Simulation summary

carbon interstitial near the heterointerface of an amorphous HfO<sub>2</sub> film on amorphous InGaZn<sub>4</sub>O<sub>7</sub>, depth 0.4 Å in amorphous HfO<sub>2</sub> measured from interface 2, bonds to 3 O in the +4 charge state and to 2 O and 1 Zn in the +2 state; HISS (remark: one site in one model; one charge is only metastable; not converged with the cell's size; its depth differs with its charge; the same calculation in HSE06 missed its lab check); defect level (+4/+3) above E<sub>V</sub> of a-InGaZn<sub>4</sub>O<sub>7</sub>: 4.68 eV; defect level (+4/+2) above E<sub>V</sub> of a-InGaZn<sub>4</sub>O<sub>7</sub>: 3.65 eV
C on O's site with added H near the interface of amorphous Al2O3 on amorphous InGaZn4O7, 0.3 Å into the amorphous Al2O3 from interface 1; DFT (r2SCAN) (remark: one site in one model; one charge is only metastable; the passivant doesn't stay bonded at the defect; a nearby site is lower; a lower state of another sort isn't counted; includes a wider rearrangement of the stack; an unsure charge correction; the same calculation in HSE06 missed its lab check); defect level (+7/+6) above E<sub>V</sub> of a-InGaZn<sub>4</sub>O<sub>7</sub>: 1.59 eV